Computed values

With r2SCAN+rVV10, we obtain for HoLa$_{2}$Se$_{6}$Tl$_{3}$ (C2/m, monoclinic) a hole effective mass m$_{h}$* normal to the (001) plane of 0.22 m_0, an effective hole mass parallel to a of 0.47 m_0 and a m$_{h}$* along b of 0.47 m_0.
With r2SCAN meta-GGA, we obtain for GaNi$_{2}$SiY (P4/nmm, tetragonal) a CIE 1976 lightness of 77, an a* coordinate in CIELAB color space of 1, a b* coordinate in CIELAB colour space of 7 and a C* (CIELAB color) of 7.